First-principles data

Compound	Space group	Method	Remark	Energy of mixing from Sr2Sb2O7 and Ba2Sb2O7 in the Cmcm structure [meV/atom]
BaSrSb2O7	Amm2	DFT (PBEsol)	doubtful: the cell and its end members may not have kept one structure	4.308